DFT results

| Formula | Symmetry | Case | Theory | Result |
|---|---|---|---|---|
| AgTeF6 | Fm-3m | - | r2SCAN | density of states N(E) averaged over approximately EF ± 0.4 eV 0.166 states/eV per atom |
| Cu2In2Sb | C2/m | Li incorporated on the Cu sublattice (Li_Cu), 1 out of 12 | HISS | density of states N(E) averaged over approximately EF ± 0.4 eV 0.273 states/eV per atom |
| ZrMnCu4 | F-43m | - | PBEsol | density of states N(E) averaged over approximately EF ± 0.4 eV 0.939 states/eV per atom; spin polarization around the Fermi energy -51.16 %; largest local spin magnetic moment μ_spin 3.497 Bohr magnetons; magnetocrystalline anisotropy per atom (positive favours an easy axis over an easy plane) 0.000 meV per atom; uniaxial magnetocrystalline anisotropy constant Ku (positive for easy axis) 0.000 MJ/m³; μ_orb of the most magnetic element 0.018 Bohr magnetons |
| ZrTaS2Te2 | P3m1 | vanadium incorporated on the Ta sublattice, 1 out of 4 | LDA | density of states N(E) averaged over approximately EF ± 0.4 eV 0.476 states/eV per atom; spin polarization around the Fermi energy 9.30 %; total spin moment ms of the cell 2.655 Bohr magnetons; largest local spin magnetic moment μ_spin 1.782 Bohr magnetons |
| Sc5Sb4Bi | Immm | neutral Sc vacancy defect (v_Sc) (site 1 of 3), calculated in a cell of 30 atoms | LDA | density of states N(E) averaged over approximately EF ± 0.4 eV 0.369 states/eV per atom |
| Zr8C5N3 | R-3m | - | r2SCAN+SOC | density of states N(E) averaged over approximately EF ± 0.4 eV 0.219 states/eV per atom |
| Ti3PdAl2 | Cmmm | Au substituting for Pd, 1 in 6 | HSE06 | density of states N(E) averaged over approximately EF ± 0.4 eV 0.693 states/eV per atom |
| ordered Sn0.4Ge0.6 | Cm | - | PBEsol | density of states N(E) averaged over approximately EF ± 0.4 eV 0.106 states/eV per atom |
| Ba2AgO3 | Immm | Pb incorporated on the Ag sublattice (Pb_Ag), 11.1% Pb-doped | r2SCAN | density of states N(E) averaged over approximately EF ± 0.4 eV 0.101 states/eV per atom |
| Zr3CoNiSi3 | Amm2 | Au incorporated on the Ni sublattice (Au_Ni), 1 out of 6 | r2SCAN-L | density of states N(E) averaged over approximately EF ± 0.4 eV 0.669 states/eV per atom |
| TaNbPdS6 | Cm | - | r2SCAN+D3(BJ) | density of states N(E) averaged over approximately EF ± 0.4 eV 0.123 states/eV per atom; shear modulus (VRH average) 28.12 GPa; polycrystalline Young's modulus (Hill) 70.67 GPa; energy relative to the composition-weighted average of Ta2PdS6 and Nb2PdS6 in their C2/m forms 0.089 meV per atom; isotropic Poisson ratio (VRH) 0.257 |
| MgRu2Ge2 | I4/mmm | Os incorporated on the Ru sublattice (Os_Ru), 1 out of 10 | WC | density of states N(E) averaged over approximately EF ± 0.4 eV 0.379 states/eV per atom |
| Sc5Si3 | P63/mcm | - | r2SCAN | density of states N(E) averaged over approximately EF ± 0.4 eV 0.600 states/eV per atom |
| Sc10Ge4N3 | I4/mmm | S incorporated on the N sublattice (S_N) (site 1 of 2), 1 out of 6 | PBEsol | density of states N(E) averaged over approximately EF ± 0.4 eV 0.655 states/eV per atom |
| Sc2IrPt3 | R-3m | - | BLYP | density of states N(E) averaged over approximately EF ± 0.4 eV 0.887 states/eV per atom |
| CuMn2Ge2 | Pmma | neutral native Cu interstitial (Cu_i), calculated in a cell of 30 atoms | HISS | density of states N(E) averaged over approximately EF ± 0.4 eV 0.250 states/eV per atom; spin polarization around the Fermi energy -1.81 %; total spin moment ms of the cell 43.38 Bohr magnetons; largest local spin magnetic moment μ_spin 3.955 Bohr magnetons |